Calculated properties

Crystal & Space group & Case & Method & Remark & Computed band gap [eV] \\
\hline
tungsten titanium molybdenum telluride W2TiMoTe8 & P3m1 & -1.6% uniaxial deformation along [1-100] & rev-vdW-DF2 & - & 0.00 \\
Cr-Mn-Co compound CrMn2Co & Fm-3m & (110) biaxial strain, ε = +1.6% & PBEsol & doubtful & 0.00 \\
C6H3Cl3 & C2/c & pressure: 4 GPa & HSE06+D3 & - & 4.19 \\
AlPGeS & P3m1 & - & HSE06+D3 & - & 1.72 \\
Ba3Ge2Si2 & Immm & pressure: 6 GPa & r²SCAN & - & 0.00 \\
C12H4I4O2S4 & P-1 & pressure: 4.5 GPa & optB88-vdW & - & 0.00 \\
BaAgPS4 & I-4 & - & B3LYP & - & 3.86 \\
Li2Sc2SiS6 & Cc & - & HSE06 & - & 3.73 \\
Nb2Pt2Se5Te3 & Pm & - & rev-vdW-DF2 & - & 0.00 \\
Os6BSi2 & P-62m & - & HSEsol & - & 0.00 \\
Mg-Zn-Sn compound MgZnSn & P6_3/mmc & - & HSE06 & - & 0.00 \\
iron bismuth oxide FeBiO & R-3m & - & HSE06 & - & 0.00 \\
mercury iridium fluoride HgIrF6 & R-3 & - & HSE06 & - & 1.98 \\
α-carbon tetrafluoride & C2/c & (001) biaxial strain, ε = +1.5% & GW (G0W0@r2SCAN) & - & 14.60 \\
calcium manganese tungsten oxide CaMnWO6 & P312 & - & r²SCAN & - & 2.48 \\
Ta-Ir compound Ta9Ir & C2/m & -2% uniaxial deformation along [010] & PBEsol & - & 0.00 \\
Sc4Bi2SeS & I-4m2 & - & HSE06 & - & 0.00 \\
francium chromium telluride FrCrTe2 & R-3m & - & DD-r2SCANH & - & 0.85 \\
C5FeSe5 & C2/c & - & LDA+U & - & 1.13 \\
yttrium scandium oxide Y3ScO6 & R3 & +0.8% uniaxial deformation along [0001] & r2SCAN+D3(BJ)-ATM & - & 5.21 \\
lead tin sulfide Pb5SnS6 & P2/m & - & PBEsol & - & 0.00 \\
Au-Pd compound AuPd5 & C2/m & pressure: 16 GPa & HSEsol & - & 0.00 \\
inverse spinel iron(II,III) oxide & - & -1% uniaxial deformation along [110] & r²SCAN & - & 0.00 \\
V7Co & Im-3m & - & PBEsol+DMFT & - & 0.00 \\
silver aluminum titanium selenide AgAlTiSe4 & I-4 & in the AgAlSnSe4 lattice & HSE03 & - & 1.81 \\
Mg3Al2P4 & C2/c & at 6 GPa & PBE0 & - & 2.50 \\
Sc-Ta-Co compound Sc3TaCo4 & P4/mmm & (001) biaxial strain, ε = +1% & TPSS & - & 0.00 \\
Cr-Fe-Cu compound CrFe5Cu2 & I4/mmm & - & r²SCAN & doubtful & 0.00 \\
MnBAsO & Pmc2_1 & - & HSE06 & - & 0.00 \\
Ba3Sc4O9 & R-3 & -3% biaxial strain in the (0001) plane, other dimensions held & HSE06 & - & 5.12 \\
Ba3SrNb2O9 & P-3m1 & -1.2% uniaxial strain along [11-20] & HSE06 & - & 4.49 \\
InAlSbAs & Pmm2 & - & HSE06@PBE & - & 0.71 \\